Calculations on VNiSi (#216) with PBEsol yield a formation energy of -0.36 eV per atom.
With r2SCAN, we obtain for the (100) facet of PdSe$_{2}$ (#205) (6.2 Å thick layer) an EA of 5.24 eV. As measured, PdSe2 (Pbca) has an electron affinity of 4.35 eV (nanostructure, 10.5 nm thick nanosheet).
With PBEsol, we obtain for the (100) surface of W3Mo2Si10 (C2/m) (8.3 Å film) a D(E) averaged from about 0.2 eV below to about 0.2 eV above E$_{F}$ of 0.461 states/eV per atom.
With r2SCAN, we obtain for a nitrogen-on-oxygen substitution (N$_\text{O}$) (next to 1 Al, 1 Ga and 2 Sc) in ordered ScGa$_{0.5}$Al$_{0.5}$O$_{3}$ (#8) (1 out of 24) a total spin magnetic moment of the cell of 1 μ_B and a highest spin moment of any atom of 0.547 μ_B.